cubic Ta₂WNb [F-43m] by HSEsol => density of states within about 0.2 eV of the Fermi level 0.845 states/eV per atom, mean Fermi velocity 7.522 10⁵ m/s
orthorhombic ordered GaAs₀.₄Sb₀.₆ [Imm2], lattice fixed to that of In₅As₂Sb₃ by LDA => density of states within about 0.2 eV of the Fermi level 0.068 states/eV per atom
D03 Fe₃Ga, P = 4 GPa by HSE06 => density of states within about 0.2 eV of the Fermi level 0.412 states/eV per atom, spin polarisation near the Fermi level -47.22 %, largest spin moment on one atom 3.161 μB; vs measured: Fe3Ga (Fm-3m) at ambient pressure: ordered moment 2.18 μB (for Fe, 298 K, site D)
MoPtAl2 [P4/mmm] by optB88-vdW => density of states within about 0.2 eV of the Fermi level 0.724 states/eV per atom, mean Fermi velocity 3.106 10⁵ m/s
YCuSn [P63mc] by HISS => density of states within about 0.2 eV of the Fermi level 0.102 states/eV per atom
BaPdZn2Ga [Imm2], at 2 GPa by r²SCAN+SOC => density of states within about 0.2 eV of the Fermi level 0.453 states/eV per atom
cubic AgGa₇ [Fm-3m] by LDA => density of states within about 0.2 eV of the Fermi level 0.320 states/eV per atom
tetragonal ZnLaPt [P4/nmm] by r²SCAN+SOC => density of states within about 0.2 eV of the Fermi level 0.631 states/eV per atom
orthorhombic WRuIrCu [Pmmm] by mBEEF => density of states within about 0.2 eV of the Fermi level 0.529 states/eV per atom, mean Fermi velocity 3.727 10⁵ m/s
tetragonal LaSnO [P4/nmm] by MS2 => density of states within about 0.2 eV of the Fermi level 0.228 states/eV per atom
MoS3 [Imma], +1% biaxial strain in the (001) plane by LDA => density of states within about 0.2 eV of the Fermi level 0.697 states/eV per atom
Ta3W2Ru [P4/mmm] by WC => density of states within about 0.2 eV of the Fermi level 0.558 states/eV per atom